Computed values

Within HSE06, a two-Si-coordinated N dangling bond with extra H near the interface of Si3N4 and the polar faces of Al0.25Ga0.75N (Al0.25Ga0.75N(000-1)/a-Si3N4, N face, interface 2, distance 3.4 Å into a-Si3N4) (remark: one site in one model) is found to have a net spin magnetic moment in charge state 0 of 0.00 Bohr magnetons.
a Si dangling bond (backed by two N and one O) with Al in place of the Si near the interface of SiO2 on Si3N4 (depth in a-Si3N4 = 0.7 Å, relative to interface 2) was studied in HSE06 (remark: one site in one model), where its net spin magnetic moment in charge state 0 equals 0.00 Bohr magnetons, its shortest interatomic distance from the Al atom to a bonded neighbour, O, charge state 0 equals 1.695 Å and its atomic charge of Al in the intrinsic atomic orbital basis, charge state 0 equals 1.27 e.
a Ga vacancy near the interface between SiO2 and GaN(1-100) (6.3 Å deep in GaN, measured from interface 1, 4-fold coordinated by N) was studied in HSE06 (remark: one site in one model), where its net spin magnetic moment in charge state -2 equals 1 Bohr magnetons, its nearest N–N spacing across the vacancy for q = -2 equals 3.45 Å and its maximum Hirshfeld spin moment on a single atom (N), charge state -2 equals 0.75 Bohr magnetons.
Within HSE06, oxygen vacancy near the Si2N2O/Si(001) interface (distance to interface 1 = 4.0 Å, in a-Si2N2O, Si coordination number 2) (remark: one site in one model) is found to have a net spin magnetic moment in charge state +1 of 1 Bohr magnetons, a nearest Si–Si spacing across the vacancy for q = +1 of 4.16 Å and a maximum Hirshfeld spin moment on a single atom (Si), charge state +1 of 0.59 Bohr magnetons.
Within HSE06, an O vacancy with Mg in place of Hf beside it near the interface of monoclinic HfO2(001) on amorphous SiO2 (at a depth of 0.2 Å in monoclinic HfO2 from interface 1) (remark: one site in one model) is found to have a net spin magnetic moment in charge state +1 of 1 Bohr magnetons and a maximum Hirshfeld spin moment on a single atom (O), charge state +1 of 0.82 Bohr magnetons.
interstitial O near the SiO2 interfaces with the +c and −c polar faces of 4H-SiC (interface model 3) (0.3 Å into the 4H-SiC from interface 1, the Si face, (0001), of 4H-SiC against SiO2, bonded to 2 Si at charge 0, bonded to 2 Si at charge -2) was studied in HSE06 (remark: one site in one model; its depth differs with its charge), where its net spin magnetic moment in charge state -2 equals 0.00 Bohr magnetons, its shortest interatomic distance from the O atom to a bonded neighbour, Si, charge state -2 equals 1.572 Å and its atomic charge of O in the intrinsic atomic orbital basis, charge state -2 equals -0.92 e.
Within HSE06, S added to a Ga dangling bond backed by two As and one O, near the interface between Al2O3 and the cation-terminated (001) face of In0.5Ga0.5As (0.4 Å into In0.5Ga0.5As from interface 1 (cation-terminated top (001) face of In0.5Ga0.5As, in contact with Al2O3)) (remark: one site in one model; the passivant also bonds to other atoms) is found to have a net spin magnetic moment in charge state 0 of 1 Bohr magnetons, a shortest interatomic distance from the S atom to a bonded neighbour, Ga, charge state 0 of 2.250 Å, an atomic charge of S in the intrinsic atomic orbital basis, charge state 0 of -0.31 e and a maximum Hirshfeld spin moment on a single atom (S), charge state 0 of 0.39 Bohr magnetons.
Within HSE06, substitutional nitrogen (N_O) near the interface in an amorphous Al2O3-on-InGaZn4O7 stack, both layers amorphous (distance to interface 1 = 2.2 Å, in a-InGaZn4O7, Zn coordination number 4) (remark: one site in one model) is found to have a net spin magnetic moment in charge state +4 of 1 Bohr magnetons, a shortest interatomic distance from the N atom to a bonded neighbour, O, charge state +4 of 1.326 Å, an atomic charge of N in the intrinsic atomic orbital basis, charge state +4 of -0.03 e and a maximum Hirshfeld spin moment on a single atom (N), charge state +4 of 0.56 Bohr magnetons.
Within HSE06, interstitial H near the interface of Al2SiO5 on GaN(0001) (3.3 Å into the amorphous Al2SiO5 from interface 2, the N face, (000-1), of GaN against Al2SiO5, bonded to 1 O at charge +1, bonded to 2 Al at charge -1) (remark: one site in one model) is found to have a net spin magnetic moment in charge state -1 of 0.00 Bohr magnetons, a shortest interatomic distance from the H atom to a bonded neighbour, Al, charge state -1 of 1.624 Å and an atomic charge of H in the intrinsic atomic orbital basis, charge state -1 of -0.28 e.
an O vacancy near the interface of SiO2 on Si0.75Ge0.25(110) strained to Si (2.4 Å into the amorphous SiO2 from interface 1, at a site bonded to 2 Si) was studied in HSE06 (remark: one site in one model), where its net spin magnetic moment in charge state 0 equals 0.00 Bohr magnetons and its nearest Si–Si spacing across the vacancy for q = 0 equals 2.43 Å.
Within HSE06, H-decorated B_Si near the (001) Si–Si3N4 interface (Si side of interface 1, d = 0.7 Å) (remark: one site in one model) is found to have a net spin magnetic moment in charge state -2 of 0.00 Bohr magnetons.
Within HSE06, a regular Si atom (as a self-trapping site) near the interface of SiO2 on Si(110) (distance to interface 2 = 4.0 Å, in a-SiO2, O coordination number 4) (remark: one site in one model) is found to have a net spin magnetic moment in charge state 0 of 0.00 Bohr magnetons.
one N atom on a suspended h-BN monolayer with a B-centred tetravacancy (the B and its three nearest neighbours removed) (activated complex for permeation) was studied in rev-vdW-DF2 on r2SCAN+rVV10 geometries (remark: bonds of the sheet break open; changing places with one of the sheet's atoms may be far easier), where its magnetic moment from the integrated net spin density equals 1 Bohr magnetons.
Within HSE06, a P vacancy near the Al2O3/In-terminated InP(001) interface (4.9 Å into the InP from interface 2, the lower cation-terminated (001) face of InP against Al2O3, at a site bonded to 4 In) (remark: one site in one model) is found to have a net spin magnetic moment in charge state +1 of 0.00 Bohr magnetons and a nearest In–In spacing across the vacancy for q = +1 of 3.32 Å.
Zr on Si's site near the interface of Hf0.5Zr0.5O2/SiO2 on Si(001) (interface no. 4, lower (001) face of Si/amorphous SiO2, 2.5 Å from the interface into the SiO2, site coordinated by 4 O) was studied in HSE06 (remark: one site in one model), where its net spin magnetic moment in charge state 0 equals 0.00 Bohr magnetons, its shortest interatomic distance from the Zr atom to a bonded neighbour, O, charge state 0 equals 1.913 Å and its atomic charge of Zr in the intrinsic atomic orbital basis, charge state 0 equals 1.65 e.
Within HSE06, vacant O site near the boundary between non-crystalline La2O3 and non-crystalline HfO2 (distance to interface 1 = 3.2 Å, in a-HfO2, Hf coordination number 4) (remark: one site in one model) is found to have a net spin magnetic moment in charge state 0 of 0.00 Bohr magnetons and a nearest Hf–Hf spacing across the vacancy for q = 0 of 3.28 Å.
a regular Ge-Ge bond with 2 added F atoms near the nitrided GeO2/Ge(001) interface (Ge side of interface 2, d = 1.1 Å) was studied in HSE06 (remark: one site in one model), where its net spin magnetic moment in charge state +2 equals 0.00 Bohr magnetons.
Within HSE06+D3(BJ), V_Mo near the a-HfO2/1L-MoS2 interface (3.1 Å into monolayer MoS2 from interface 2, site bonded to 6 S) (remark: one site in one model; a broken-symmetry spin state) is found to have a net spin magnetic moment in charge state +2 of 0.00 Bohr magnetons, a nearest S–S spacing across the vacancy for q = +2 of 2.03 Å and a maximum Hirshfeld spin moment on a single atom (Mo), charge state +2 of -0.30 Bohr magnetons.
an extra W atom in hydrogenated amorphous silicon carbide (SiC:H) with 42% H (charge 0, mean over cells) was studied in r²SCAN (remark: the glass is a bond-switching model; an electronic state is unsure; a saddle is unconfirmed), where its net spin moment at the transition state of migration equals 0.7 Bohr magnetons, its distance from W to its nearest atom at the transition state of migration equals 1.68 Å and its distortion energy of the amorphous matrix at the saddle point for migration equals 14.40 eV.
Within HSE06, O_i near the a-HfO2/a-InGaZnO4 interface (1.1 Å into amorphous InGaZnO4 from interface 1, bonded to 1 Hf + 1 O + 1 Zn at charge +2 and to 2 In + 1 Zn at charge -2) (remark: one site in one model; the defect moves or rebonds away from this site) is found to have a net spin magnetic moment in charge state 0 of 0.00 Bohr magnetons, a shortest interatomic distance from the O atom to a bonded neighbour, Zn, charge state 0 of 2.027 Å and an atomic charge of O in the intrinsic atomic orbital basis, charge state 0 of -0.95 e.
C on O's site with added H near the interface of amorphous Al2O3 on amorphous In3GaZn2O8 (0.3 Å into the amorphous Al2O3 from interface 1) was studied in HSE06 (remark: one site in one model), where its net spin magnetic moment in charge state +4 equals 1 Bohr magnetons and its maximum Hirshfeld spin moment on a single atom (C), charge state +4 equals 0.30 Bohr magnetons.
a Si dangling bond (backed by three Si) with B in place of the Si near the interface of HfSiO4 on Si(001) (0.6 Å into the Si from interface 2, the lower (001) face of Si against HfSiO4) was studied in HSE06 (remark: one site in one model), where its net spin magnetic moment in charge state -1 equals 1 Bohr magnetons, its shortest interatomic distance from the B atom to a bonded neighbour, Si, charge state -1 equals 2.001 Å, its atomic charge of B in the intrinsic atomic orbital basis, charge state -1 equals -0.74 e and its maximum Hirshfeld spin moment on a single atom (B), charge state -1 equals 0.41 Bohr magnetons.
an O vacancy with extra H and F, near the a-Al2O3/a-InGaZnO4 interface (depth in a-Al2O3 = 5.1 Å, relative to interface 1) was studied in HSE06 (remark: one site in one model), where its net spin magnetic moment in charge state +2 equals 0.00 Bohr magnetons.
Fe_Pt in free-standing monolayer 1T-PtS2 was studied in HSE06 (remark: such sites, shapes and spins missed their lab check), where its total spin moment, charge state -1 equals 5 Bohr magnetons, its Fe–S bond length to the nearest neighbor (q = -1) equals 2.46 Å and its Fe Bader charge, charge state -1 equals 1.42 e.
an O dangling bond (backed by one Si) with F in place of the O near the interface of amorphous SiO2 on monolayer MoS2 (1.5 Å into the amorphous SiO2 from interface 1) was studied in HSE06+D3(BJ) (remark: one site in one model), where its net spin magnetic moment in charge state 0 equals 0.00 Bohr magnetons, its shortest interatomic distance from the F atom to a bonded neighbour, Si, charge state 0 equals 1.586 Å and its atomic charge of F in the intrinsic atomic orbital basis, charge state 0 equals -0.55 e.
Within HSE06, an O vacancy plus Cl close to the interface between orthorhombic-phase Hf0.5Zr0.5O2(100) and amorphous Al2O3 (depth in a-Al2O3 = 0.0 Å, relative to interface 1) (remark: one site in one model) is found to have a net spin magnetic moment in charge state -2 of 1 Bohr magnetons, a shortest interatomic distance from the Cl atom to a bonded neighbour, Al, charge state -2 of 2.319 Å, an atomic charge of Cl in the intrinsic atomic orbital basis, charge state -2 of -0.01 e and a maximum Hirshfeld spin moment on a single atom (Zr), charge state -2 of 0.39 Bohr magnetons.
Within HSE06, interstitial H near the interface of Al2O3 on 4H-SiC(0001) (0.4 Å into the amorphous Al2O3 from interface 2, the C face, (000-1), of 4H-SiC against Al2O3, bonded to 1 C at charge +1, bonded to 1 C at charge -1) (remark: one site in one model) is found to have a net spin magnetic moment in charge state +1 of 0.00 Bohr magnetons, a shortest interatomic distance from the H atom to a bonded neighbour, C, charge state +1 of 1.086 Å and an atomic charge of H in the intrinsic atomic orbital basis, charge state +1 of 0.17 e.
an adatom of Ge on free-standing monolayer 2H-MoTe2 was studied in HSE06 (remark: the spin is unsure; may be a broken-symmetry spin state; such sites, shapes and spins missed their lab check), where its total spin moment, charge state -1 equals 3 Bohr magnetons.
vacant N site near the boundary between non-crystalline Al2O3 and non-crystalline Si3N4 (distance to interface 2 = 4.1 Å, in a-Si3N4, Si coordination number 2) was studied in HSE06 (remark: one site in one model; its rebonding leaves an atom further out short of a bond), where its net spin magnetic moment in charge state +3 equals 0.00 Bohr magnetons and its nearest Si–Si spacing across the vacancy for q = +3 equals 3.06 Å.
As substituting for Ga near the interface of HfO2 on GaAs(110) (interface 2 (lower GaAs (110) vs HfO2), 4.9 Å into GaAs, site with 4 As bonds) was studied in HSE06 (remark: one site in one model), where its net spin magnetic moment in charge state 0 equals 0.00 Bohr magnetons, its shortest bond length of the As atom, to As, charge state 0 equals 2.535 Å and its atomic charge of As in the intrinsic atomic orbital basis, charge state 0 equals 0.17 e.
Cu on In's site near the interface of amorphous HfO2 on amorphous In3GaZn2O8 (0.6 Å into the amorphous In3GaZn2O8 from interface 2, at a site bonded to 6 O) was studied in HSE06 (remark: one site in one model), where its net spin magnetic moment in charge state 0 equals 0.00 Bohr magnetons, its shortest interatomic distance from the Cu atom to a bonded neighbour, O, charge state 0 equals 1.806 Å and its atomic charge of Cu in the intrinsic atomic orbital basis, charge state 0 equals 1.40 e.
interstitial O near the interface of monoclinic ZrO2(001) on amorphous SiO2 (4.1 Å into the amorphous SiO2 from interface 1, bonded to 2 Si at charge 0, bonded to 2 Si at charge -2) was studied in HSE06 (remark: one site in one model; the defect moves or rebonds away from this site; its depth differs with its charge), where its net spin magnetic moment in charge state -2 equals 0.00 Bohr magnetons, its shortest interatomic distance from the O atom to a bonded neighbour, Si, charge state -2 equals 1.602 Å and its atomic charge of O in the intrinsic atomic orbital basis, charge state -2 equals -0.94 e.